We ran PBEsol on tetragonal InAlP2 (No. 115) ((100) in-plane biaxial strain of +3%, no out-of-plane cell relaxation) and found that its strain energy is 21.82 meV atom⁻¹ and its average in-plane stress (tensile positive) is 4.806 GPa.
When orthorhombic Hf2Mo (No. 63) (uniaxial strain ∥ [010]: -1%) is calculated with MACE-MPA-0 (machine-learned potential), the strain energy is 0.764 meV atom⁻¹ and the uniaxial stress (+ tensile, − compressive) is -1.209 GPa.
When B20 CoSi (P213) (-1.2% uniaxial strain along [110]) is calculated with LDA, the strain energy is 1.632 meV atom⁻¹ and the uniaxial stress (+ tensile, − compressive) is -4.223 GPa.
We ran r2SCAN+SOC on monoclinic KInS (No. 11) ((001) in-plane biaxial strain of +3%, no out-of-plane cell relaxation) and found that its strain energy is 5.409 meV atom⁻¹ and its average in-plane stress (tensile positive) is 0.897 GPa.
We ran PET-OMat-S (machine-learned potential) on trigonal In2AlP2As (No. 156) (biaxial ε_∥ = +0.5%, (0001) plane) and found that its strain energy is 0.552 meV atom⁻¹ and its average in-plane stress (tensile positive) is 0.676 GPa.
When trigonal InGa2Al3Sb6 (No. 156) (biaxial ε_∥ = +1%, (11-20) plane) is calculated with AM05, the strain energy is 1.696 meV atom⁻¹ and the average in-plane stress (tensile positive) is 0.889 GPa.
We ran r2SCAN on tetragonal WFe3Si2 (No. 123) (uniaxial strain ∥ [100]: +1.5%) (remark: doubtful) and found that its strain energy is 3.409 meV atom⁻¹.
When tetragonal yttrium oxytelluride (Y2O2Te) (No. 139) (uniaxial strain ∥ [100]: +1.6%) is calculated with SevenNet-l3i5 (machine-learned potential), the strain energy is 2.010 meV atom⁻¹ and the uniaxial stress (+ tensile, − compressive) is 2.050 GPa.
When Ba2HfZrO6 (Fm-3m) (-1% biaxial strain in the (001) plane) is calculated with PBEsol, the strain energy is 3.812 meV atom⁻¹ and the average in-plane stress (tensile positive) is -4.024 GPa.
We ran PET-OMat-S (machine-learned potential) on monoclinic tungsten diarsenide (WAs2) (No. 12) (uniaxial strain ∥ [010]: +3%) and found that its strain energy is 6.231 meV atom⁻¹ and its uniaxial stress (+ tensile, − compressive) is 3.640 GPa.
When rhombohedral barium metasilicate (BaSiO3) (No. 166) (biaxial ε_∥ = +1.2%, (11-20) plane) is calculated with rigid-ion Morse (force field), the strain energy is 3.331 meV atom⁻¹ and the average in-plane stress (tensile positive) is 3.557 GPa.
When tetragonal Si4C3Ge (No. 121) (uniaxial strain ∥ [110]: -0.5%) is calculated with vdW-DF3-opt2, the strain energy is 0.342 meV atom⁻¹ and the uniaxial stress (+ tensile, − compressive) is -1.608 GPa.